First-principles data

According to r2SCAN, V₂Al₃ (No. 83) has a permittivity at 633 nm (ε1) of -0.01 and a permittivity at 633 nm (ε2) of 17.